Calculated properties

B2GP-PLYP-D3(BJ)//ωB97X-D3(BJ) gives the gas-phase electron-impact dissociative ionization MoO$_{2}$HCl + e⁻ → MoO$_{2}$H⁺ (rearranged) + Cl + 2e⁻ (remark: not checked against measurements) a thermochemical threshold energy at 0 K of 12.82 eV. ωB97M-V//ωB97X-D3(BJ) predicts that the gas-phase EI fragmentation pathway MoH$_{2}$Cl + e⁻ → MoHCl + H⁺ + 2e⁻ (remark: not checked against measurements) has a thermochemical threshold energy at 0 K of 15.91 eV. ωB97M-V//ωB97X-D3(BJ) gives the I-loss channel forming PtI$_{3}$⁻ in DEA to gaseous PtI$_{4}$ (remark: not checked against measurements) a thermochemical threshold energy at 0 K of -3.18 eV. B2GP-PLYP-D3(BJ)//ωB97X-D3(BJ) predicts that dissociative ionization of gaseous Al(OAc)$_{3}$ to Al(OAc)$_{2}$⁺ + OAc + 2e⁻ by electron impact (remark: not checked against measurements) has a thermochemical threshold energy at 0 K of 11.37 eV. B2GP-PLYP-D3(BJ)//ωB97X-D3(BJ) gives the gas-phase dissociative electron attachment e⁻ + MgCp(NHMe) → MgCp + NHMe⁻ (remark: not checked against measurements) a thermochemical threshold energy at 0 K of 2.78 eV. PBE0-D3(BJ)//ωB97X-D3(BJ) gives the gas-phase dissociative electron attachment e⁻ + nBuOH → CH2CH2OH + C2H5⁻ (parent molecule: 1-butanol) (remark: not checked against measurements) a thermochemical threshold energy at 0 K of 3.97 eV. B2GP-PLYP-D3(BJ)//ωB97X-D3(BJ) predicts that the gas-phase dissociative electron attachment e⁻ + Rh(MeCp)(CO)2 → Rh(MeCp)(CO)⁻ + CO (remark: not checked against measurements) has a thermochemical threshold energy at 0 K of 0.95 eV. ωB97M-V//ωB97X-D3(BJ) gives the gas-phase dissociative ionization e⁻ + Ir(acac)(C2H4) → Ir(acac) + C2H4⁺ + 2 e⁻ (acac: acetylacetonato) (remark: not checked against measurements) a thermochemical threshold energy at 0 K of 12.70 eV.